First-principles data

formula, space group, case, functional, lattice parameter along the a axis [Å], b [Å], c [Å], mean dopant-site bond length (CN = 10) [Å], volumetric strain based on volume per atom [%]
AgCuIn₄, Fmmm, "Zn_Cu defect, 1 in 4", r²SCAN, 9.555, 9.594, 11.22, 2.882, 1.217